Computed values

calcium ruthenium phosphide CaRu6P4 (space group P-6m2), phosphorus-site oxygen (O_{P}) (9-fold site), site fraction 1/12 / HISS / density of states within about 0.4 eV of the Fermi level: 0.349 states/eV per atom
La5Ru3Ga2 (space group I213), Zn substituting for Ga, 1 in 8 / r2SCAN+D3(BJ)-ATM (remark: doubtful) / net spin moment of the cell: 1.023 μB